Computed values

When CoGe (P63/mmc) is calculated with DFT (LDA), the E_f is 0.17 eV/atom.
We ran PET-MAD-S 1.6 (machine-learned potential) on AuGaH6Rb2 (#225) and found that its E_f is -0.05 eV/atom.
When CuAlF4 (Cmmm) is calculated with SevenNet-l3i5 (machine-learned potential), the E_f is -2.62 eV/atom.
When SnGe (P63mc) is calculated with DFT-PBEsol, the E_f is 0.04 eV/atom.
When GeO6PbSr2 (#225) is calculated with rSCAN (remark: doubtful: it includes the strain energy of another functional's geometry), the E_f is -2.18 eV/atom.
When Al2O6ScY (#164) is calculated with DFT-PBE, the E_f is -3.25 eV/atom.
When FeHf2NbO8 (#35) is calculated with DFT-PBE (remark: doubtful: it includes the strain energy of another functional's geometry), the E_f is -2.70 eV/atom.
We ran DFT-PBEsol on CoNiPd (#156) and found that its E_f is 0.08 eV/atom.
When a two-dimensional (2D) nanosheet of MoSe3SnTe is calculated with optB88-vdW (remark: doubtful: it includes the strain energy of another functional's geometry), the E_f is -0.06 eV/atom.
When Sn7S2Se5 (R-3m) is calculated with MACE-MPA-0 (machine-learned potential), the E_f is -0.42 eV/atom.
When Pb2Mg2SeTe3 (Pmmm) is calculated with DFT-r2SCAN, the E_f is -0.73 eV/atom.
When As4LaMg4Rb (#10) is calculated with LAK (remark: doubtful: it includes the strain energy of another functional's geometry), the E_f is -0.91 eV/atom.
When TlI (P63/mmc) is calculated with rSCAN (remark: doubtful: it includes the strain energy of another functional's geometry), the E_f is -0.79 eV/atom. Experiment gives TlI (α) a formation enthalpy of -0.6409 eV/atom (298 K).
We ran DFT-PBE on MgAu4Sn (F-43m) and found that its E_f is -0.17 eV/atom.
We ran DFT-PBE on AlPt3SiZn3 (#38) and found that its E_f is -0.47 eV/atom.
When CsF5MnNi (#15) is calculated with PBE+U, the E_f is -2.70 eV/atom.